Calculated properties

formula	symmetry	system	method	remark	result
amorphous InGaZnO4 of low density (5.24 g/cm³)	-	H atom (neighbours In at 1.79 Å (which has 4 O), In at 2.14 Å (5 O); nearest O at 2.62 and 2.77 Å) at an O vacancy holding two H (charge +1; as two H on metals; the missing O was bonded to 2 In and 2 Zn; nearest metals In at 2.0 Å, In at 2.2 Å, Zn at 2.2 Å, Zn at 2.3 Å and Ga at 3.4 Å)	HSE06 on r2SCAN geometries	a learned potential made the glass; this form is never the stable one in HSE06	one-third of the trace of the ¹H hyperfine tensor 4.2 MHz; smallest-magnitude principal value of the ¹H hyperfine tensor 2.1 MHz; middle eigenvalue of the ¹H hyperfine matrix (ordered by magnitude) 2.7 MHz; principal value of A(¹H) with the largest magnitude 7.6 MHz
SiGe (F-43m) with Al on 3.12% of the Ge sites (7.3×10²⁰ cm⁻³)	-	ordered alloy, periodic array of neutral dopants, at the undoped r2SCAN lattice, no spin-orbit coupling	r2SCAN meta-GGA	not checked against measurements	penetration of the Fermi level into the valence band 0.283 eV; conduction band edge energy measured from the Fermi level 1.009 eV
amorphous-phase In2O3	-	O atom (bonded to 4 In at 2.10 to 2.23 Å) (the lower in coupling of 2 such), quenched structure 2, no defects	HSE06 on r2SCAN geometries	such values missed their lab check; a learned potential made the glass	¹⁷O quadrupole coupling C_Q (eQV_zz/h) -3.08 MHz
Cl substituting for Co at the Σ5 (310)[001] symmetric tilt grain boundary in fluorite CoSi2	-	number of solute atoms per unit GB area = 1.12 nm⁻²	r2SCAN + Landauer transport	this method missed its lab check on pure metals' clean boundaries; a lower structure may exist; may not be converged	additional specific resistance due to the solute 0.030 fΩ m²; area-specific resistance 2.38 fΩ m²; mean reflection coefficient for electrons 65.5 %; Landauer G/A 0.2747 ×10¹⁵ S/m²
gas-phase dissociative electron attachment e⁻ + MnCpF → MnF⁻ + Cp	-	-	B2GP-PLYP-D3(BJ)//ωB97X-D3(BJ)	not checked against measurements	minimum energy thermochemically required for the reaction at 0 K 2.13 eV
cluster of 3 Pt atoms on the clean (100) surface of distorted cubic TaN	-	best structure from the search, no reaction with the substrate	RPBE	the same calculation in r2SCAN+rVV10 missed its lab check; a soft, vacancy-free slab, unlike the real crystal	per-atom dissociation energy of the supported cluster into isolated adatoms 0.39 eV; E_form per atom (vs. bulk metal) 0.23 eV; binding energy per atom relative to free atoms (positive = bound) 4.60 eV
a-GaZnO (Ga:Zn = 1:1)	-	Zn atom (neighbours O at 1.96, 1.97, 1.99 and 2.01 Å; nearest metal Zn at 2.86 Å; 5.09 Å from the defect) at an O vacancy (charge +1; the missing O was bonded to 1 Ga and 3 Zn; nearest metals Ga at 1.9 Å, Zn at 2.5 Å, Zn at 2.6 Å, Zn at 2.7 Å and Ga at 3.6 Å)	LAK on r2SCAN geometries	a learned potential made the glass; this form is never the stable one in HSE06	atomic s spin population ρ_s in the PAW sphere 0.002 electrons; p spin population ρ_p inside the atom's PAW sphere 0.002 electrons; n_d↑ − n_d↓ in the atom's PAW sphere 0.001 electrons
α-quartz SiO2	P3221	substitutional Al impurity at the Si site (Al_Si)	DD-RSH-CAM	a lower state may be missing; this method missed its lab check on levels	PL FWHM (300 K, electron capture, initial charge 0) 1.00 eV
polar orthorhombic (Pca21) HfO2 with Pr on 6.25% of the cation sites and compensating vacancies on 1.56% of the O sites	-	stress-free, one quasi-random Hf30Pr2O63 cell, single domain, axis 1 the long one and 3 along the polarization as counted from fluorite	DFT-LDA	not checked against measurements	C44 90 GPa; C55 88 GPa; C66 124 GPa
gaseous CH3SiCl2SiCl2	-	-	ωB97M-V//ωB97X-D3(BJ)	not checked against measurements	adiabatic ionization potential 7.17 eV
pristine Cu(111)	-	tetrakis(dimethylamido)zirconium adsorbed on a full inhibitor layer of acetic acid (bound by AcOH → C2H3O2* + ½ H2; 6.7 per nm²), lateral cell area: 1.48 nm²	rev-vdW-DF2//r2SCAN+rVV10	not checked against measurements	adsorption energy of the intact molecule, negative when bound -0.48 eV
H-terminated Si(001)-(2×1) except at the reaction site	-	reaction SiH3* + H* → SiH2* + H2(g) (elimination from an adsorbed fragment; the group's H leaves with the other site's H) at the two atoms of one dimer (Si-SiH3 and Si-H), 2.36 nm² slab cell	r2SCAN+rVV10	the path's product lies well above the lowest	zero-point energy correction to the reaction energy to the separated products -0.20 eV
SiMe2(NMe2)2 adsorbed on hydroxylated rutile SnO2(110), with 4.7 terminal OH and 4.7 bridging OH per nm²	-	intact molecule, surface coverage 0.78 nm^-2	r2SCAN+rVV10	-	adsorbate net charge from Bader analysis 0.09 e; vacuum-level change caused by the adsorbate -0.67 eV
ScBr2 + HBr abstraction channel of the gas-phase H + ScBr3 reaction	-	-	transition-state theory with Eckart tunneling on CCSD(T)//ωB97X-D3(BJ)	not checked against measurements; in ωB97M-V at 300 °C it's limited by the products' separation, so only an upper bound; overstated, as the saddle lies below the reactants; its basis overbinds saddles with such heavy atoms, so the barrier is probably too low	log10 rate constant (cm3 molecule-1 s-1, 100 °C, high-P limit) -18.9; log10 rate constant (cm3 molecule-1 s-1, 200 °C, high-P limit) -16.5; log10 rate constant (cm3 molecule-1 s-1, 300 °C, high-P limit) -14.9; log10 rate constant (cm3 molecule-1 s-1, 400 °C, high-P limit) -13.8
sinoite (Si2N2O)	-	N vacancy (V_N), charge 0, spin 1/2, about C1 symmetry, nucleus: Si with 1 O at 1.62 Å and 2 N at 1.72 to 1.74 Å, with the most spin	HSE06 hybrid DFT	a lower, rearranged state exists; the state is in doubt; the isotropic part lacks core polarization	²⁹Si isotropic hyperfine coupling constant -674 MHz; ²⁹Si dipolar hyperfine coupling T (A∥ = a_iso + 2T) -44.5 MHz
cubic diamond (C)	-	H in an interstitial position (H_i), charge 0, 1 unpaired e⁻, defect conc. 1E20/cm³	r2SCAN + T-matrix and Boltzmann transport	this method missed its lab check; leaves out scattering by the defect's spin or reorientation	κ_L (300 K, massless defect, IFC perturbation only) 1250 W/m-K
In–N bond cleavage in InCl2(H2O)-NH2 (a cluster model of InN) by H3PO4 in aqueous solution	-	extra explicit waters: 3, etchant: 1 M, path: new group binds to the metal first	B3LYP-D4/C-PCM	this method missed its lab check; the metal has fewer neighbors than in many solids, so may react far more easily than its film; the metal may hold too few waters; ωB97M-V's barriers on metals are below measured ones	ΔG at 25 °C from the lower to the upper of the two points defining the ωB97M-V barrier 64.0 kJ mol⁻¹
a-InGaO (In:Ga = 1:1)	-	O atom (bonded to 1 In and 2 Ga; 3.97 Å from the defect) at interstitial H (charge -1; as a hydroxyl; nearest metals In at 2.7 Å, In at 2.7 Å, Ga at 2.9 Å, In at 3.0 Å and In at 3.0 Å)	HSE06 on r2SCAN geometries	such values missed their lab check; a learned potential made the glass; metals trap two of the electrons, and in HSE06 such forms are almost never as stable as charge +1	¹⁷O quadrupole coupling C_Q (eQV_zz/h) 6.45 MHz
layered hexagonal (held flat) GaN with Zn on 25% of the cation sites and Ti on 25% of the cation sites	-	stress-free, one quasi-random Ga24Zn12Ti12N48 cell	r2SCAN+rVV10	-	average Bader charge of Ga 1.70 e; average Bader charge of Zn 1.15 e; average Bader charge of Ti 2.05 e; average Bader charge of N -1.65 e
the reaction Ni(EtCp)* → Ni* + (EtCp)* on Si-terminated NiSi2(111)	-	-	RPBE//rev-vdW-DF2	this method puts whole depositions too far uphill	reaction energy E_rxn, non-interacting separate adsorbates 0.17 eV
aqueous-phase complex formation equilibrium [In(H2O)6]³⁺ + C7H5N2⁻ ⇄ [In(C7H6N2)(OH)(H2O)4]²⁺ + H2O	-	ligand, in any protonation state: benzimidazole	r2SCAN-D4/SMD//B3LYP-D4 with 12 explicit outer waters	the same calculation in ωB97M-V/SMD missed its lab check; the method's mean absolute error on like measurements is 1.9 log units	log₁₀ K_bind (25 °C) 13.5
elementary step SiHI2* + * → SiI2* + H* on Mo(111)	-	-	RPBE//rev-vdW-DF2	the path may rise further; only an estimate, as no saddle converged; further bonds break past the saddle	transition-state energy relative to the adsorbed reactant 0.00 eV
O dangling bond (backed by one Si) near the interface of SiO2 on Si(001)	-	3.8 Å into the amorphous SiO2 from interface 1, total charge 0, reaction: O-H + H′2 → O-H′ + HH′	r2SCAN + harmonic transition-state theory	one path at one site in one model; the reactants have a lower arrangement; only H's modes are counted; no tunnelling; the same calculation in HSE06 missed its lab check	forward H/D kinetic isotope effect at 125 °C 3.1; forward H/D kinetic isotope effect at 400 °C 2.5
monoclinic (P21/c) ZrO2 with Nb on 12.5% of cation sites and N on 6.25% of anion sites	-	zero external stress, random alloy modelled by one Zr28Nb4O60N4 SQS	r2SCAN+rVV10	-	effective coordination number of Nb 6.5; average bond distance of Nb to its bonded neighbors 2.071 Å; effective coordination number of Zr 6.7; average bond distance of Zr to its bonded neighbors 2.142 Å; effective coordination number of O 3.4; average bond distance of O to its bonded neighbors 2.133 Å
orthorhombic scandium silicide ScSi	Cmcm	randomly distributed Sc vacancies, Sc-site fraction 12%, overall site fraction 6.2/100, no phonons, direction-averaged	PBEsol + Kubo-Greenwood	not checked against measurements	ρ_res 140 μΩ-cm; residual resistivity per unit defect concentration 22 μΩ cm per % of sites
amorphous mixed oxide of indium, gallium and zinc in the atomic proportions 4:2:3	-	O atom (bonded to 1 In, 1 Ga and 2 Zn; 2.98 Å from the defect) at interstitial H (charge -1; as H on metal; nearest metals In at 1.7 Å, In at 2.1 Å, Zn at 2.9 Å, Ga at 3.0 Å and In at 3.1 Å)	HSE06 on r2SCAN geometries	such values missed their lab check; a learned potential made the glass; usually not the lowest form at this charge	¹⁷O quadrupole coupling C_Q (eQV_zz/h) -2.88 MHz
a-InZnO (In:Zn = 1:3)	-	O atom (neighbours Zn at 1.98 Å (which has 4 O), Zn at 2.04 Å (4 O), Zn at 2.15 Å (5 O), In at 2.29 Å (5 O), Zn at 2.29 Å (5 O)), melt-quench model no. 2, without defects, 1 eV smearing, energy calibration from the experimental ZnO peak position	r2SCAN with a full core hole	not checked against measurements; a learned potential made the glass	O K-edge σ_abs at peak 1 of 3 1.11 Mb; cross section at the 2nd of 3 maxima in the O K-edge NEXAFS 0.91 Mb; O K-edge XAS peak height (absolute cross section, 3rd of 3 peaks) 0.38 Mb
diffusion of the Ni self-interstitial along the Σ9 (221)[1-10] symmetric tilt grain boundary in CsCl-type NiAl	-	-	DFT (PBEsol)	not checked against measurements; a path might leave an antisite behind; may depend on the cell's width	migration activation energy E_a,m parallel to [11-4] 2.73 eV; minimum migration barrier over directions, relative to the bulk value 1.39 eV; migration barrier in the easiest direction minus the bulk's, plus the segregation energy -2.50 eV
Si at the coincidence interface between Rh(111) and bilayer graphene	-	area per solute 0.81 nm², commensurate at 13:16 surface cells, twist angle of 13.9°, in-plane strains of -1.6% and -1.6% in the graphene	r2SCAN+rVV10	the same calculation in r2SCAN missed its lab check; an idealized interface, with no sites tried inside the graphene; the host has moments that may be an artifact	Rice-Wang work-of-separation change ΔW_sep per segregated atom ending up on the exposed graphene (positive if strengthening) 6.21 eV; change in the work of separation per area (solute on the graphene fracture surface) 1.23 J/m²
monoclinic HfO2	P21/c	vacancy-Zr pair (V_O–Zr_Hf), 4-coordinate O site, mean O–Hf bond length 2.20 Å, spin-only moments 1 μB (charge -1) and 0 μB (charge -2)	HSE06 hybrid DFT	the spin is unsure; the host also self-traps holes; such values missed their lab check	FWHM at 0 K of the luminescence from hole capture by a centre of charge -2 0.45 eV
gas-phase dissociation Mg(OEt)2 → Mg(OEt) + OEt	-	-	ωB97M-V//ωB97X-D3(BJ)	not checked against measurements; a structure keeps a stray imaginary mode	0 K bond dissociation energy 4.02 eV
wurtzite AlN with 20.8% B on the cation sublattice	-	zero external stress, random alloy modelled by one Al38B10N48 SQS	HSE06 hybrid DFT	the same calculation in r2SCAN+rVV10 missed its lab check	ε_∞,⊥ 4.29; ε_∞ parallel to c 4.46